First-principles data

BiLi2NbO6 (R3, no. 146), neutral bismuth monovacancy (VBi), relative to the pure elements, supercell of 40 atoms by SevenNet-0 (machine-learned potential) => defect formation energy 4.93 eV
Ni3Sn (P6_3/mmc, no. 194), neutral nickel-on-tin antisite defect (NiSn), 24-atom simulation cell, Sn-rich chemical potentials by SevenNet-l3i5 (machine-learned potential) => defect formation energy 1.44 eV
Ga2AsBi (R3m), neutral Ga interstitial, 28-atom cell, from the pure elements by PET-MAD-S 1.6 (machine-learned potential) => defect formation energy 1.59 eV
C3Ta2W (P2_1/m, no. 11), neutral tungsten-on-tantalum antisite defect (WTa) (site 2 of 2), relative to the pure elements, supercell of 24 atoms by GGA-PBE (remark: doubtful: it includes the strain energy of another functional's geometry) => defect formation energy 1.74 eV
fcc titanium, neutral single vacancy (VTi), relative to the pure elements, supercell of 27 atoms by GGA-PBEsol => defect formation energy 2.04 eV; vs experiment: Ti (P63/mmc): vacancy formation energy = 1.27 eV
N3NbTaTi (Pmm2, no. 25), neutral tantalum-on-titanium antisite defect (TaTi), relative to the pure elements, supercell of 24 atoms by DFT-LDA (remark: doubtful: it includes the strain energy of another functional's geometry) => defect formation energy 0.40 eV
phenacite-type trigermanium tetranitride, neutral nitrogen monovacancy (VN) (site 2 of 2), 28-atom simulation cell, N-rich chemical potentials by GGA-PBEsol (remark: doubtful: it includes the strain energy of another functional's geometry) => defect formation energy 2.70 eV
LaMnSi (P4/nmm), neutral La vacancy, 24-atom cell, from the pure elements by GGA-PBEsol => defect formation energy 3.09 eV
C4Nb3Ta (P-6m2, no. 187), neutral niobium self-interstitial (Nb_i), relative to the pure elements, supercell of 32 atoms by PET-OMat-S (machine-learned potential) => defect formation energy 3.54 eV
AlGaInP3 (P3m1, no. 156), neutral gallium monovacancy (VGa) (site 1 of 2), relative to the pure elements, supercell of 36 atoms by PBE+D3 (remark: doubtful: it includes the strain energy of another functional's geometry) => defect formation energy 4.45 eV
FeSi-type cobalt monosilicide, neutral cobalt monovacancy (VCo), 32-atom simulation cell, Co-rich chemical potentials by PET-OMat-S+D3(BJ) (machine-learned potential) => defect formation energy 1.85 eV
GeSi3Ti4 (P2/m, no. 10), neutral silicon monovacancy (VSi) (site 2 of 3), relative to the pure elements, supercell of 32 atoms by GGA-PBEsol => defect formation energy 2.12 eV
Al2InN2P (P3m1, no. 156), neutral phosphorus monovacancy (VP), relative to the pure elements, supercell of 24 atoms by GGA-PBEsol => defect formation energy 2.04 eV
Al3AsSb2 (P-4m2, no. 115), neutral antimony monovacancy (VSb) (site 1 of 3), relative to the pure elements, supercell of 24 atoms by GGA-PBE => defect formation energy 3.13 eV
Pb2ScNbO6 (Amm2), neutral O vacancy (next to 1 Nb), 30-atom cell, from the pure elements by r²SCAN+rVV10 => defect formation energy 5.63 eV
CoNi3Si8 (Pmmm, no. 47), neutral nickel self-interstitial (Ni_i), relative to the pure elements, supercell of 24 atoms by r²SCAN => defect formation energy 0.92 eV
AlGaIn2P4 (P3m1, no. 156), neutral gallium self-interstitial (Ga_i), relative to the pure elements, supercell of 32 atoms by GGA-PBEsol => defect formation energy 2.29 eV
Be2Cd3Te6Zn (P1, no. 1), neutral tellurium monovacancy (VTe) (site 4 of 6), relative to the pure elements, supercell of 36 atoms by PBEsol+D3(BJ) (remark: doubtful: it includes the strain energy of another functional's geometry) => defect formation energy 3.33 eV
La2Ti2O7 (Cmc21), neutral O interstitial, 44-atom cell, from the pure elements by GGA-PBE (remark: doubtful: it includes the strain energy of another functional's geometry) => defect formation energy 1.39 eV
Hf4CN3 (Pm-3m), neutral Hf vacancy (next to 6 N), 32-atom cell, from the pure elements by r²SCAN => defect formation energy 2.22 eV
Al6TiW (C2/m, no. 12), neutral tungsten-on-aluminum antisite defect (WAl) (next to 8 Al, 1 Ti and 3 W), relative to the pure elements, supercell of 24 atoms by AM05 (remark: doubtful: it includes the strain energy of another functional's geometry) => defect formation energy 2.16 eV
cubic sodium monosulfide, neutral sulfur monovacancy (VS), 48-atom simulation cell, S-rich chemical potentials by GGA-PBE (remark: doubtful: it includes the strain energy of another functional's geometry) => defect formation energy 4.10 eV
NbMo3S8 (Pmm2), neutral S vacancy (site 4 of 4), 24-atom cell, from the pure elements by r²SCAN+D3(BJ) => defect formation energy 3.52 eV
CGe3 (P3m1, no. 156), neutral germanium monovacancy (VGe) (site 6 of 6), 32-atom simulation cell, Ge-rich chemical potentials by PBE+D3(BJ) (remark: doubtful: it includes the strain energy of another functional's geometry) => defect formation energy -0.77 eV
Hf2P2S (P-3m1, no. 164), neutral sulfur monovacancy (VS), relative to the pure elements, supercell of 30 atoms by PET-OMAD-S (machine-learned potential) => defect formation energy 2.58 eV
wolframite indium orthotantalate (P2/c, no. 13), neutral interstitial copper (Cu_i), relative to the pure elements, supercell of 24 atoms by MACE-MPA-0+D3(BJ) (machine-learned potential) => defect formation energy 3.11 eV
CdHgTe2 (P3m1, no. 156), neutral cadmium monovacancy (VCd), relative to the pure elements, supercell of 36 atoms by MACE-MPA-0 (machine-learned potential) => defect formation energy 1.37 eV
calcite-type GaBO3 (R-3c), neutral B vacancy, 40-atom cell, from the pure elements by MACE-MPA-0 (machine-learned potential) => defect formation energy 10.30 eV
CGe2Si3 (I-4m2, no. 119), neutral carbon-on-germanium antisite defect (CGe), relative to the pure elements, supercell of 30 atoms by revPBE (remark: doubtful: it includes the strain energy of another functional's geometry) => defect formation energy -0.78 eV
I2SSb2Se (Pmn2_1, no. 31), neutral sulfur monovacancy (VS), relative to the pure elements, supercell of 24 atoms by PBE+D3(BJ) => defect formation energy 1.58 eV
hafnium titanate (P2_1, no. 4), neutral oxygen monovacancy (VO) (site 4 of 4), relative to the pure elements, supercell of 24 atoms by GGA-PBE => defect formation energy 5.01 eV
GeSSeSn (Pm, no. 6), neutral sulfur monovacancy (VS) (next to 3 Ge), relative to the pure elements, supercell of 32 atoms by PET-OMat-S (machine-learned potential) (remark: doubtful: it includes the strain energy of another functional's geometry) => defect formation energy 2.06 eV